Calculated properties

We ran rev-vdW-DF2 on Pd_4 cluster on low-cristobalite SiO₂(101) with 4.9 single silanol groups per square nanometre (lowest-energy isomer identified, without surface reaction) (remark: the same calculation in r2SCAN+rVV10 missed its lab check; may include a change of the surface itself; rests on an intact structure that is metastable against reacting with the surface) and found that its energy to detach one atom as an isolated adatom is 1.63 eV. When a 3-atom Ti cluster on CH₃-terminated Si(111), with one CH₃ per top-layer Si atom (lowest-energy isomer identified, without surface reaction) is calculated with rev-vdW-DF2 (remark: the same calculation in r2SCAN+rVV10 missed its lab check; an atom lies within the surface; may include a change of the surface itself; includes the cost of raising sunken adatoms to the surface; rests on an intact structure that is metastable against reacting with the surface), the energy to detach one atom as an isolated adatom is -0.11 eV.